DFT results

[HSE06 on r2SCAN geometries] a-InZnO (In:Zn = 1:3), Zn atom (neighbours O at 1.87, 1.94, 2.00 and 2.10 Å; nearest metal Zn at 2.83 Å; 3.14 Å from the defect) at interstitial H (charge 0; as H on metal; nearest metals Zn at 1.7 Å, Zn at 2.0 Å, Zn at 2.0 Å, Zn at 2.7 Å and Zn at 3.1 Å) (remark: a learned potential made the glass; the structure isn't a minimum in HSE06; the isotropic part lacks core polarization; this form is never the stable one in HSE06): isotropic HFCC of ⁶⁷Zn = -5.7 MHz, smallest-magnitude principal value of the ⁶⁷Zn hyperfine tensor = -5.1 MHz, ⁶⁷Zn HFC tensor principal value of intermediate magnitude = -5.7 MHz, largest-magnitude principal value of the ⁶⁷Zn hyperfine tensor = -6.2 MHz
[HSE06 on r2SCAN geometries] a-In–Ga–Zn–O with cation ratio In:Ga:Zn = 1:3:6, Zn atom (neighbours O at 1.85, 1.86 and 1.98 Å; nearest metal Zn at 2.73 Å; 2.29 Å from the defect) at an O vacancy (charge +1; the missing O was bonded to 1 Ga and 2 Zn; nearest metals Zn at 1.7 Å, Ga at 1.7 Å, Zn at 2.3 Å, Zn at 2.6 Å and Ga at 3.3 Å) (remark: not checked against measurements; a learned potential made the glass; the isotropic part lacks core polarization; this form is never the stable one in HSE06): isotropic HFCC of ⁶⁷Zn = -6.4 MHz, smallest-magnitude principal value of the ⁶⁷Zn hyperfine tensor = -5.5 MHz, ⁶⁷Zn HFC tensor principal value of intermediate magnitude = -6.2 MHz, largest-magnitude principal value of the ⁶⁷Zn hyperfine tensor = -7.6 MHz
[HSE06 on r2SCAN geometries] amorphous In-Ga-Zn oxide (In:Ga:Zn = 1:1:4), Zn atom (neighbours O at 1.91, 1.95, 1.97 and 2.06 Å; H at 1.76 Å; nearest metal Ga at 3.08 Å; 1.76 Å from the defect) at interstitial H (charge 0; as H on metal; nearest metals Zn at 1.7 Å, Zn at 1.8 Å, Ga at 3.1 Å, Ga at 3.2 Å and Zn at 3.7 Å) (remark: a learned potential made the glass; the structure isn't a minimum in HSE06; the isotropic part lacks core polarization; this form is never the stable one in HSE06): isotropic HFCC of ⁶⁷Zn = -71.0 MHz, smallest-magnitude principal value of the ⁶⁷Zn hyperfine tensor = -61.3 MHz, ⁶⁷Zn HFC tensor principal value of intermediate magnitude = -62.6 MHz, largest-magnitude principal value of the ⁶⁷Zn hyperfine tensor = -89.3 MHz
[LAK on r2SCAN geometries] a-In–Ga–Zn–O with cation ratio In:Ga:Zn = 1:1:2, Zn atom (neighbours O at 1.87, 1.91 and 1.97 Å; nearest metal Ga at 3.05 Å; 2.57 Å from the defect) at an O vacancy (charge +1; the missing O was bonded to 2 Ga and 1 Zn; nearest metals Ga at 1.9 Å, Zn at 2.6 Å, Ga at 2.9 Å, Zn at 3.1 Å and Zn at 3.2 Å) (remark: not checked against measurements; a learned potential made the glass; the isotropic part lacks core polarization; this form is never the stable one in HSE06): isotropic HFCC of ⁶⁷Zn = 9.5 MHz, smallest-magnitude principal value of the ⁶⁷Zn hyperfine tensor = 6.0 MHz, ⁶⁷Zn HFC tensor principal value of intermediate magnitude = 8.0 MHz, largest-magnitude principal value of the ⁶⁷Zn hyperfine tensor = 14.6 MHz
[r²SCAN] InGaZnO4 in a low-density amorphous state at 5.24 g/cm³, Zn atom (neighbours O at 1.97, 1.98, 2.04 and 2.11 Å; H at 1.69 Å; nearest metal Zn at 2.93 Å; 1.69 Å from the defect) at interstitial H (charge 0; as H on metal; nearest metals Zn at 1.7 Å, In at 2.2 Å, Zn at 2.5 Å, Ga at 2.8 Å and In at 3.1 Å) (remark: a learned potential made the glass; the structure isn't a minimum in HSE06; the isotropic part lacks core polarization; this form is never the stable one in HSE06): isotropic HFCC of ⁶⁷Zn = -58.6 MHz, smallest-magnitude principal value of the ⁶⁷Zn hyperfine tensor = -37.9 MHz, ⁶⁷Zn HFC tensor principal value of intermediate magnitude = -60.2 MHz, largest-magnitude principal value of the ⁶⁷Zn hyperfine tensor = -77.8 MHz
[HSE06 on r2SCAN geometries] amorphous In-Zn oxide (In:Zn = 2:1), Zn atom (neighbours O at 1.93, 2.01, 2.03, 2.11 and 2.38 Å; H at 1.89 Å; nearest metal Zn at 2.76 Å; 1.89 Å from the defect) at interstitial H (charge 0; as H on metal; nearest metals Zn at 1.8 Å, Zn at 1.9 Å, Zn at 2.4 Å, In at 2.6 Å and In at 2.9 Å) (remark: a learned potential made the glass; the structure isn't a minimum in HSE06; the isotropic part lacks core polarization; this form is never the stable one in HSE06): isotropic HFCC of ⁶⁷Zn = -32.1 MHz, smallest-magnitude principal value of the ⁶⁷Zn hyperfine tensor = -22.3 MHz, ⁶⁷Zn HFC tensor principal value of intermediate magnitude = -32.1 MHz, largest-magnitude principal value of the ⁶⁷Zn hyperfine tensor = -42.0 MHz
[HSE06 on r2SCAN geometries] amorphous In-Ga-Zn oxide (In:Ga:Zn = 1:3:2), Zn atom (neighbours O at 1.90, 1.99, 2.03 and 2.09 Å; nearest metal Ga at 3.03 Å; 4.69 Å from the defect) at an O vacancy holding one H (charge 0; as H on metal; the missing O was bonded to 1 In, 1 Ga and 1 Zn; nearest metals Zn at 1.9 Å, In at 2.2 Å, Ga at 2.9 Å, Zn at 3.3 Å and Zn at 3.7 Å) (remark: not checked against measurements; a learned potential made the glass; the isotropic part lacks core polarization; this form is never the stable one in HSE06): isotropic HFCC of ⁶⁷Zn = 12.7 MHz, smallest-magnitude principal value of the ⁶⁷Zn hyperfine tensor = 11.9 MHz, ⁶⁷Zn HFC tensor principal value of intermediate magnitude = 12.2 MHz, largest-magnitude principal value of the ⁶⁷Zn hyperfine tensor = 14.0 MHz
[LAK on r2SCAN geometries] a-In–Ga–Zn–O with cation ratio In:Ga:Zn = 4:1:1, Zn atom (neighbours O at 1.93, 1.98, 2.01 and 2.08 Å; H at 1.70 Å; nearest metal In at 2.92 Å; 1.7 Å from the defect) at interstitial H (charge 0; as H on metal; nearest metals Zn at 1.7 Å, In at 2.5 Å, In at 2.7 Å, Zn at 2.9 Å and In at 3.1 Å) (remark: a learned potential made the glass; the structure isn't a minimum in HSE06; the isotropic part lacks core polarization; this form is never the stable one in HSE06): isotropic HFCC of ⁶⁷Zn = -57.6 MHz, smallest-magnitude principal value of the ⁶⁷Zn hyperfine tensor = -41.7 MHz, ⁶⁷Zn HFC tensor principal value of intermediate magnitude = -56.2 MHz, largest-magnitude principal value of the ⁶⁷Zn hyperfine tensor = -75.0 MHz
[HSE06 on r2SCAN geometries] a-In–Ga–Zn–O with cation ratio In:Ga:Zn = 3:2:1, Zn atom (neighbours O at 1.93, 1.98, 2.00 and 2.01 Å; nearest metal In at 2.97 Å; 3.75 Å from the defect) at interstitial H (charge 0; as H on metal; nearest metals Zn at 1.7 Å, Ga at 2.5 Å, In at 2.8 Å, Ga at 2.9 Å and In at 2.9 Å) (remark: a learned potential made the glass; the isotropic part lacks core polarization; this form is never the stable one in HSE06): isotropic HFCC of ⁶⁷Zn = -5.0 MHz, smallest-magnitude principal value of the ⁶⁷Zn hyperfine tensor = -3.6 MHz, ⁶⁷Zn HFC tensor principal value of intermediate magnitude = -5.2 MHz, largest-magnitude principal value of the ⁶⁷Zn hyperfine tensor = -6.3 MHz
[r²SCAN] a-In–Ga–Zn–O with cation ratio In:Ga:Zn = 5:1:6, Zn atom (neighbours O at 1.93, 1.94, 2.05 and 2.38 Å; nearest metal In at 3.01 Å; 1.83 Å from the defect) at an O vacancy (charge +1; the missing O was bonded to 1 In and 3 Zn; nearest metals Zn at 1.8 Å, In at 2.0 Å, Zn at 2.5 Å, Zn at 2.8 Å and Zn at 3.7 Å) (remark: not checked against measurements; a learned potential made the glass; it may ionize in a larger cell; the isotropic part lacks core polarization; this form is never the stable one in HSE06): isotropic HFCC of ⁶⁷Zn = 89.0 MHz, smallest-magnitude principal value of the ⁶⁷Zn hyperfine tensor = 82.0 MHz, ⁶⁷Zn HFC tensor principal value of intermediate magnitude = 84.0 MHz, largest-magnitude principal value of the ⁶⁷Zn hyperfine tensor = 101 MHz
[HSE06 on r2SCAN geometries] amorphous Ga-Zn oxide (Ga:Zn = 1:5), Zn atom (neighbours O at 1.92, 1.97, 2.00 and 2.00 Å; nearest metal Ga at 3.08 Å; 4.64 Å from the defect) at an O vacancy (charge +1; the missing O was bonded to 1 Ga and 2 Zn; nearest metals Ga at 1.8 Å, Zn at 1.9 Å, Zn at 2.6 Å, Zn at 2.8 Å and Zn at 2.9 Å) (remark: not checked against measurements; a learned potential made the glass; the isotropic part lacks core polarization; this form is never the stable one in HSE06): isotropic HFCC of ⁶⁷Zn = 12.4 MHz, smallest-magnitude principal value of the ⁶⁷Zn hyperfine tensor = 11.6 MHz, ⁶⁷Zn HFC tensor principal value of intermediate magnitude = 11.8 MHz, largest-magnitude principal value of the ⁶⁷Zn hyperfine tensor = 13.7 MHz
[HSE06 on r2SCAN geometries] a-GaZnO (Ga:Zn = 1:1), Zn atom (neighbours O at 1.98, 1.99 and 2.02 Å; H at 1.93 Å; nearest metal Ga at 2.92 Å; 1.77 Å from the defect) at an O vacancy holding one H (charge 0; as H on metal; the missing O was bonded to 2 Ga and 1 Zn; nearest metals Zn at 1.8 Å, Ga at 1.9 Å, Ga at 2.1 Å, Zn at 3.4 Å and Ga at 3.5 Å) (remark: not checked against measurements; a learned potential made the glass; the isotropic part lacks core polarization; this form is never the stable one in HSE06): isotropic HFCC of ⁶⁷Zn = 66.7 MHz, smallest-magnitude principal value of the ⁶⁷Zn hyperfine tensor = 61.6 MHz, ⁶⁷Zn HFC tensor principal value of intermediate magnitude = 62.9 MHz, largest-magnitude principal value of the ⁶⁷Zn hyperfine tensor = 75.6 MHz
[LAK on r2SCAN geometries] a-InZnO (In:Zn = 1:2), Zn atom (neighbours O at 2.02, 2.04, 2.07, 2.11 and 2.13 Å; nearest metal Zn at 2.81 Å; 3.73 Å from the defect) at interstitial H (charge 0; as H on metal; nearest metals Zn at 1.7 Å, In at 2.1 Å, In at 2.5 Å, Zn at 2.9 Å and Zn at 3.0 Å) (remark: a learned potential made the glass; the structure isn't a minimum in HSE06; the isotropic part lacks core polarization; this form is never the stable one in HSE06): isotropic HFCC of ⁶⁷Zn = -10.0 MHz, smallest-magnitude principal value of the ⁶⁷Zn hyperfine tensor = -7.9 MHz, ⁶⁷Zn HFC tensor principal value of intermediate magnitude = -10.0 MHz, largest-magnitude principal value of the ⁶⁷Zn hyperfine tensor = -12.1 MHz
[LAK on r2SCAN geometries] a-InZnO (In:Zn = 1:5), Zn atom (neighbours O at 1.86, 1.90 and 1.95 Å; nearest metal Zn at 2.68 Å; 2.42 Å from the defect) at an O vacancy (charge +1; the missing O was bonded to 1 In and 3 Zn; nearest metals Zn at 2.0 Å, In at 2.0 Å, Zn at 2.3 Å, Zn at 2.4 Å and Zn at 3.6 Å) (remark: not checked against measurements; a learned potential made the glass; the isotropic part lacks core polarization; this form is never the stable one in HSE06): isotropic HFCC of ⁶⁷Zn = 1.4 MHz, smallest-magnitude principal value of the ⁶⁷Zn hyperfine tensor = -0.3 MHz, ⁶⁷Zn HFC tensor principal value of intermediate magnitude = -2.5 MHz, largest-magnitude principal value of the ⁶⁷Zn hyperfine tensor = 6.9 MHz
[LAK on r2SCAN geometries] a-GaZnO (Ga:Zn = 1:2), Zn atom (neighbours O at 1.89, 1.95 and 1.96 Å; nearest metal Ga at 2.94 Å; 3.89 Å from the defect) at an O vacancy (charge +1; the missing O was bonded to 1 Ga and 3 Zn; nearest metals Ga at 1.9 Å, Zn at 2.2 Å, Zn at 2.3 Å, Zn at 2.5 Å and Zn at 3.5 Å) (remark: not checked against measurements; a learned potential made the glass; it may ionize in a larger cell; the isotropic part lacks core polarization; this form is never the stable one in HSE06): isotropic HFCC of ⁶⁷Zn = 24.0 MHz, smallest-magnitude principal value of the ⁶⁷Zn hyperfine tensor = 23.3 MHz, ⁶⁷Zn HFC tensor principal value of intermediate magnitude = 23.6 MHz, largest-magnitude principal value of the ⁶⁷Zn hyperfine tensor = 25.0 MHz
[r²SCAN] a-In–Ga–Zn–O with cation ratio In:Ga:Zn = 1:2:1, Zn atom (neighbours O at 1.95, 1.98, 2.01 and 2.04 Å; nearest metal Ga at 3.01 Å; 3.17 Å from the defect) at interstitial H (charge 0; as H on metal; nearest metals Zn at 1.6 Å, Ga at 2.6 Å, Zn at 3.2 Å, Ga at 3.4 Å and In at 3.4 Å) (remark: a learned potential made the glass; the structure isn't a minimum in HSE06; the isotropic part lacks core polarization; this form is never the stable one in HSE06): isotropic HFCC of ⁶⁷Zn = -7.0 MHz, smallest-magnitude principal value of the ⁶⁷Zn hyperfine tensor = -6.2 MHz, ⁶⁷Zn HFC tensor principal value of intermediate magnitude = -6.9 MHz, largest-magnitude principal value of the ⁶⁷Zn hyperfine tensor = -7.9 MHz